Computed values

| crystal | symmetry | system | method | remark | result |
|---|---|---|---|---|---|
| amorphous-phase Ga2O3 | - | Ga atom (bonded to 4 O; 3.03 Å from the defect) at an O vacancy (charge +2; the missing O was bonded to 3 Ga; nearest metals Ga at 1.7 Å, Ga at 2.0 Å, Ga at 2.0 Å, Ga at 3.0 Å and Ga at 3.5 Å) | r²SCAN | not checked against measurements; a learned potential made the glass; includes a lasting rearrangement of the glass; without the cell's charged background, about 0.2 eV higher per unit of positive charge; with the core hole its sign may differ | ΔEB(Ga 1s, initial state) with respect to the pristine-film Ga average 0.38 eV; initial-state chemical shift of the Ga 1s XPS binding energy from the same atom's defect-free value -0.08 eV |
| InGaZnO4 (amorphous, low density, 5.53 g/cm³) | - | Ga atom (neighbours O at 1.83, 1.92 and 1.92 Å; H at 1.53 Å; nearest metal Ga at 2.73 Å; 1.53 Å from the defect) at interstitial H (charge -1; as H on metal; nearest metals Ga at 1.5 Å, Ga at 2.5 Å, Zn at 2.8 Å, Ga at 3.3 Å and Ga at 3.4 Å) | LAK on r²SCAN geometries | such values missed their lab check; a learned potential made the glass; usually not the lowest form at this charge; includes a lasting rearrangement of the glass | ⁷¹Ga NMR quadrupolar coupling parameter C_Q 29.5 MHz; ηQ 0.86 |
| Hf2Ni | I4/mcm | r2SCAN structure | r²SCAN with spin–orbit coupling + Boltzmann transport with a constant relaxation time | the same calculation in r2SCAN missed its lab check on Hall coefficients for a constant mean free path; a component's sign depends on the scattering that is assumed | ordinary low-field Hall coefficient RH for B ∥ a at 295 K (negative for electrons) -4.00 ×10⁻¹⁰ m³/C; low-field ordinary Hall coefficient RH at 295 K for B ∥ c -0.671 ×10⁻¹⁰ m³/C; direction-averaged initial slope dρ_H/dB of the ordinary Hall resistivity at 295 K (negative if electron-like) -2.89 ×10⁻¹⁰ m³/C |
| isolated neutral As–In atom pair | - | lowest electronic state found, spin-unrestricted | scalar-relativistic r²SCAN | spin-contaminated, so the true ground state's may differ | net unpaired electron count at an internuclear distance of 0.4 Å 0.00; net unpaired electron count at an internuclear distance of 0.7 Å 0.00 |